Simulation summary

[HSE06-D3(BJ)//r²SCAN+rVV10] silicon (100) surface in the 2×1 reconstruction with one fluorine atom at each end of every dimer, etch step (*Si)CF3 → *SiF + CF2(g) (CF2 leaving; once the site has reacted with 2 F2; C in place of the reacting Si atom), supercell cross-section 1.18 nm² (remark: r2SCAN+rVV10 missed its lab check on barriers; a lower path may exist; other bonds change too; the saddle covers only part of the step): forward barrier height ΔE‡ = 1.50 eV, largest forward energy span between any two states of the reaction profile, including desorption = 1.50 eV
[r²SCAN+rVV10] α-cristobalite SiO2(101) surface with 4.9 single silanols/nm², etch step (*O)3Ge(OH) + HF(g) → (*O)3GeF + H2O(g) (HF replacing OH; Ge in place of the reacting Si atom), supercell cross-section 1.63 nm² (remark: this method missed its lab check on barriers): intrinsic activation barrier (referenced to the adsorbed reactants) = 0.87 eV, ΔE_TS vs. isolated reactants = 0.20 eV, reverse barrier height measured from the adsorbed product state = 1.02 eV
[ωB97M-V//r²SCAN+rVV10] Si0.5Ge0.5(100)-(2×1), with one F on each dimer atom, etch step (*Si)2GeF2 + HF(g) → (*Si)GeF3 + *SiH (HF breaking the Ge-Si back bond; once the site has reacted with 1 F2), one Ge at the site coordinated before the step to F at 1.72 and 1.77 Å and Si at 2.39 and 2.40 Å, 1.22 nm² simulation cell (remark: r2SCAN+rVV10 missed its lab check on barriers; one random arrangement of the alloy): ΔE‡ relative to the adsorbed state = 2.22 eV, ΔE_TS (relative to the separated reactants) = 1.68 eV, reverse activation energy = 1.99 eV
[RPBE//r²SCAN+rVV10] (0001) surface of β-Si3N4 covered by 6.0 NH2 and 6.0 NH per nm², reaction N-SiCl3* + NH3 → N-SiCl2(NH2)* + HCl (co-reactant's ligand exchange; following N-H* + SiCl4 → N-SiCl3* + HCl; the grafted Si is bonded to one NH of the surface), periodic surface cell, 1.50 nm² (remark: r2SCAN+rVV10 missed its lab check on barriers): transition-state energy relative to the adsorbed state = 0.46 eV, energy of the transition state above the separated reactants = 0.70 eV, activation energy of the reverse reaction starting from the adsorbed products = 1.03 eV, maximum uphill energy along the full pathway through desorption, from any state to any later one = 0.70 eV